Pb$_2$Pt in #140 / DFT-PBEsol / energy of formation: -0.1 eV/atom